First-principles data

DFT (r2SCAN) gives Mg3VIr4 [P4/mmm] a mean V spin moment together with the spin it induces in its surroundings of 0.48 μB.

r2SCAN+U gives Bi2NiTiO6 [P21/c] a mean Ni spin moment together with the spin it induces in its surroundings of 2 μB.

r2SCAN+U predicts that V2P2O7 [C2/m] has a mean V spin moment together with the spin it induces in its surroundings of 3 μB.

DFT (r2SCAN) predicts that BaCoP [Cmce] has a mean Co spin moment together with the spin it induces in its surroundings of 0.78 μB.

DFT (r2SCAN) predicts that SmCrS3 [Pnma] has a mean Cr spin moment together with the spin it induces in its surroundings of 3 μB.

r2SCAN+U gives cubic perovskite AgNiF3 [Pm-3m] a mean Ni spin moment together with the spin it induces in its surroundings of 2 μB.

r2SCAN+U+rVV10 gives Tl4MnBr6 [P4/mnc] a mean Mn spin moment together with the spin it induces in its surroundings of 5 μB.

r2SCAN+U gives TlNiP3O9 [R3] a mean Ni spin moment together with the spin it induces in its surroundings of 2 μB.

r2SCAN+rVV10 gives TcHICl6 [P1] a mean Tc spin moment together with the spin it induces in its surroundings of 3 μB.

r2SCAN+U gives Zn3Mn2O7 [Cmc21] a mean Mn spin moment together with the spin it induces in its surroundings of 3 μB.

r2SCAN+U gives Ca2V(PO4)(P2O7) [P21/c] a mean V spin moment together with the spin it induces in its surroundings of 2 μB.

r2SCAN+rVV10 gives C20H20Cl2MnN4O2 [P-1] a mean Mn spin moment together with the spin it induces in its surroundings of 5 μB.

r2SCAN+U gives FeV(PO4)2F2 [P-1] a mean Fe spin moment together with the spin it induces in its surroundings of 5 μB.

r2SCAN+U gives melilite-type Eu2MnSi2O7 a mean Eu spin moment together with the spin it induces in its surroundings of 6.99 μB and a mean Mn spin moment together with the spin it induces in its surroundings of 4.98 μB.

r2SCAN+U predicts that SrEu2I6 [P-31m] has a mean Eu spin moment together with the spin it induces in its surroundings of 6.96 μB.

r2SCAN+U gives potassium ferrate(VI) [Pnma] a mean Fe spin moment together with the spin it induces in its surroundings of 2 μB.

DFT (r2SCAN) predicts that SrMnO2Cl [Cmcm] has a mean Mn spin moment together with the spin it induces in its surroundings of 3.94 μB.

DFT (r2SCAN) gives MnCr2Se2S2 [F-43m] a mean Cr spin moment together with the spin it induces in its surroundings of 3 μB.

r2SCAN+U gives iron(III) phosphate [Pbca] a mean Fe spin moment together with the spin it induces in its surroundings of 5 μB.

DFT (r2SCAN) gives RbYMnTe3 [Cmcm] a mean Mn spin moment together with the spin it induces in its surroundings of 4.9 μB.

r2SCAN+U predicts that garnet-type Ca3Fe2Ge3O12 has a mean Fe spin moment together with the spin it induces in its surroundings of 5 μB.

DFT (r2SCAN) predicts that MoCrCo [Imma] has a mean Cr spin moment together with the spin it induces in its surroundings of 0.51 μB and a mean Co spin moment together with the spin it induces in its surroundings of 1.31 μB.

DFT (r2SCAN) predicts that VRhPtZn [P4mm] has a mean V spin moment together with the spin it induces in its surroundings of 1.09 μB.

DFT (r2SCAN) predicts that Rb2K4Co2O5 [P42/mnm] has a mean Co spin moment together with the spin it induces in its surroundings of 2.88 μB.